Simulation summary

WAl (space group P4/nmm, #129) / DFT-r2SCAN / bulk modulus 199 GPa
Rh2PtCu3 (space group Amm2, #38) / DFT-PBEsol / volume 12.8 Å³/atom
ZrNbMo2N4 (space group Pmm2) / DFT-PBEsol / lowest optical phonon at the zone centre (negative if imaginary) 174.6 cm⁻¹ / electron-phonon coupling constant λ 0.297 / electrons' mean free path at 300 K 7.210 nm
NaAlBiH (space group P6_3mc, #186) / DFT-HSE06 / computed smallest direct gap 1.424 eV
Al2In2AsBi3 (space group Pmm2, #25) / HISS / volume 31.8 Å³/atom
Mo2IrNi (space group P4/mmm, #123) / PET-OMat-S (machine-learned potential) / lowest optical phonon at the zone centre (negative if imaginary) 134.2 cm⁻¹
MgCuInS3 (space group Cm, #8) / DFT-PBEsol / electron effective mass 0.12 m_e
V3Ru (space group Immm, #71), on the lattice of Nb3Ru / DFT-HSE06 / computed band gap 0.00 eV